With r²SCAN with HSE06 band edges, we obtain for C_As in Ba3BO3As (space group P6_3/mmc, No. 194) a ZPL position for electron capture by a center of charge 0 of 0.93 eV, a Franck-Condon shift dFC for capture of an electron by a center of charge 0 of 0.52 eV, an average phonon energy ⟨ħω⟩ for electron trapping at a defect of charge 0 of 26 meV, a lower limit of the Huang-Rhys parameter for electron capture at q = 0 of 20.1, a classical CC-diagram barrier to nonradiative electron trapping by a defect of charge 0 of 0.08 eV and an Eem (radiative e⁻ capture, initial charge 0) of 0.41 eV. Calculations on hole-type charge carriers in Sr3Ge2N2 (space group P2_1/m, No. 11) with HSE06 + spin-orbit coupling yield a thermopower S with 1e+18 carriers/cm³ at 900 K of -9 μV K⁻¹. With r²SCAN+rVV10, we obtain for Cs5N2I4 (space group P2/m, No. 10) a NN N–N separation of 1.16 Å, a shortest Cs–N distance of 2.99 Å and a shortest Cs–I distance of 3.86 Å. With r²SCAN shifted to the HSE06 gap, we obtain for InAg3F8 (space group P1, No. 1) a direct absorption coefficient at 589 nm of 11 per μm. With r²SCAN+rVV10 shifted to the HSE06 gap, we obtain for PaIn2HgBr6 (space group C2, No. 5) a long-wavelength refractive index of 3.97 and a 589 nm refractive index of 1.72. Calculations on ScB2C2 (space group Pbam, No. 55) with r²SCAN + spin-orbit coupling (remark: The undoped crystal's own electrons and holes change the coefficient by 10 μV/K or more up to 10²¹ per cm³ at 300 K, up to 10²¹ at 600 K and up to 10²¹ at 900 K, and the second set's often at heavier doping and lower temperature too. Those values, of which some even have their sign reversed, hang on the overlap, and on giving electrons and holes the same relaxation time. r2SCAN can close a real gap) yield a Seebeck coefficient along a at zero doping and T = 600 K of 0 μV K⁻¹, a Seebeck coefficient along a at zero doping and T = 900 K of 1 μV K⁻¹ and an intrinsic Seebeck coefficient along the b axis at 900 K of -6 μV K⁻¹. Calculations on InLiSiO4 olivine (absolute temperature 300 K) with r2SCAN yield a heat-capacity-weighted anharmonic linewidth-to-frequency ratio in percent of 3.3. With HSE06 + spin-orbit coupling, we obtain for electrons in Sr2InTaO6 (space group I4/m) a thermopower S with 1e+18 carriers/cm³ at 600 K of -608 μV K⁻¹, a thermopower S with 1e+19 carriers/cm³ at 600 K of -411 μV K⁻¹, a thermopower S with 1e+20 carriers/cm³ at 600 K of -224 μV K⁻¹ and a thermopower S with 1e+21 carriers/cm³ at 600 K of -99 μV K⁻¹.